| crystal | space group | method | remark | formation energy from the elements [eV per atom] |
|---|---|---|---|---|
| orthorhombic BiNb4Sc4As3 | Amm2 | DFT-PBEsol | - | -0.76 |
| monoclinic Ni7Co2Fe3 | C2 | SevenNet-0 (machine-learned potential) | - | -0.03 |
| tetragonal Ca2Cs2PAs | P4mm | DFT-r2SCAN | - | -1.03 |
| orthorhombic CuZnNa2F6 | Amm2 | DFT-r2SCAN | doubtful: it includes the strain energy of another functional's geometry | -2.52 |